DFT results

orthorhombic Ca₂Ir₂Mg [Immm] by DFT-r2SCAN => elastic constant (C44) 27.1 GPa, elastic constant (C55) 41.1 GPa, elastic constant (C66) 40.1 GPa
monoclinic CdCu₂S₃SeSi [Cm] by DFT-r2SCAN => elastic constant (C11) 134 GPa, elastic constant (C12) 45.1 GPa, elastic constant (C13) 62.4 GPa, elastic constant (C22) 127 GPa, elastic constant (C23) 65.2 GPa, elastic constant (C33) 95.1 GPa